{"compound": "CdNi₆V", "space_group": "No. 123", "method": "N12", "energy of formation [eV/atom]": -0.12}
{"compound": "Ga₂La₄N", "space_group": "No. 139", "method": "HSE", "energy of formation [eV/atom]": -0.76}
{"compound": "PbHg2S3", "space_group": "Cc", "method": "r²SCAN+SOC", "remark": "doubtful: it includes the strain energy of another functional's geometry", "energy of formation [eV/atom]": -0.28}
{"compound": "AlAu₂", "space_group": "No. 140", "lab value": "AlAu2 (phase not stated): formation enthalpy = -25 kcal/mol (298 K)", "method": "SCAN", "remark": "doubtful: it includes the strain energy of another functional's geometry", "energy of formation [eV/atom]": -0.41}
{"compound": "InAu₃Sb₂", "space_group": "No. 139", "method": "GGA-PBEsol", "energy of formation [eV/atom]": -0.09}
{"compound": "TaRuAgNi", "space_group": "Pmmm", "method": "GGA-PBEsol", "energy of formation [eV/atom]": -0.04}
{"compound": "Nb5Cu", "space_group": "P4/mmm", "method": "HSE", "energy of formation [eV/atom]": 0.06}
{"compound": "MoW₂HfSi₄", "space_group": "No. 6", "method": "optB88-vdW", "remark": "doubtful: it includes the strain energy of another functional's geometry", "energy of formation [eV/atom]": -0.13}
{"compound": "ordered K₂NaAs₀.₅P₀.₅", "space_group": "No. 187", "method": "PBEsol+D3(BJ)", "remark": "doubtful: it includes the strain energy of another functional's geometry", "energy of formation [eV/atom]": -0.43}
{"compound": "ordered TaSi₀.₅Ge₀.₅", "space_group": "No. 38", "method": "GGA-PBEsol", "energy of formation [eV/atom]": -0.26}
{"compound": "YIn₂Sc₃N₆", "space_group": "No. 10", "method": "GGA-PBEsol", "energy of formation [eV/atom]": -1.25}
{"compound": "Al₆PdY₂", "space_group": "No. 164", "method": "HSE", "remark": "doubtful: it includes the strain energy of another functional's geometry", "energy of formation [eV/atom]": -0.64}
{"compound": "ordered Mg₀.₅Zn₀.₅S", "space_group": "No. 122", "method": "PBEsol+D3", "energy of formation [eV/atom]": -1.25}
{"compound": "AlHfC₂", "space_group": "No. 123", "method": "AM05", "energy of formation [eV/atom]": -0.04}
{"compound": "AlGaSbBi", "space_group": "No. 24", "method": "r²SCAN+SOC", "energy of formation [eV/atom]": -0.10}
{"compound": "NiCoY₂Se₆", "space_group": "No. 148", "method": "r²SCAN", "energy of formation [eV/atom]": -1.06}
{"compound": "calcium thiogallate (CaGa₂S₄)", "space_group": "No. 66", "method": "PET-MAD-S 1.6 (machine-learned potential)", "energy of formation [eV/atom]": -1.33}
{"compound": "Ga₂AgHf", "space_group": "No. 123", "method": "GGA-PBEsol", "energy of formation [eV/atom]": -0.35}
{"compound": "CuAgBa₂Te₂F₂", "space_group": "No. 115", "method": "r²SCAN+D3(BJ)-ATM", "energy of formation [eV/atom]": -2.16}
{"compound": "Sc₄NSe₃", "space_group": "No. 65", "method": "WC", "energy of formation [eV/atom]": -1.81}
{"compound": "SrAl2Y", "space_group": "Fm-3m", "method": "DFT-LDA", "energy of formation [eV/atom]": -0.22}
{"compound": "LaPdIn2", "space_group": "Fm-3m", "method": "r²SCAN", "energy of formation [eV/atom]": -0.52}
{"compound": "ordered In₀.₂₅Ga₀.₇₅Sb₀.₂₅As₀.₇₅", "space_group": "No. 38", "method": "DFT-LDA", "remark": "doubtful: it includes the strain energy of another functional's geometry", "energy of formation [eV/atom]": -0.22}
{"compound": "TlMgGaCl6", "space_group": "P312", "method": "DFT-LDA", "energy of formation [eV/atom]": -1.49}
{"compound": "GaLiAg₂F₆", "space_group": "No. 225", "method": "DFT-LDA", "remark": "doubtful: it includes the strain energy of another functional's geometry", "energy of formation [eV/atom]": -2.19}
{"compound": "HgMgSrN₂", "space_group": "No. 107", "method": "HSE", "energy of formation [eV/atom]": -0.09}
{"compound": "Sn₂Zn", "space_group": "No. 12", "method": "HSE", "remark": "doubtful: it includes the strain energy of another functional's geometry", "energy of formation [eV/atom]": 0.18}
{"compound": "Zn₃La₂Ge", "space_group": "No. 25", "method": "GGA-PBEsol", "energy of formation [eV/atom]": -0.50}
{"compound": "AuLi₃Cl₄", "space_group": "No. 160", "method": "PET-OMat-S (machine-learned potential)", "energy of formation [eV/atom]": -1.48}
{"compound": "SrZrAg2", "space_group": "P4/mmm", "method": "HSE", "energy of formation [eV/atom]": 0.01}
{"compound": "VMoAl₂N₄", "space_group": "No. 156", "method": "DFT-LDA", "remark": "doubtful: it includes the strain energy of another functional's geometry", "energy of formation [eV/atom]": -1.16}
{"compound": "Zn₂AuTi", "space_group": "No. 216", "method": "SCAN+rVV10", "energy of formation [eV/atom]": -0.38}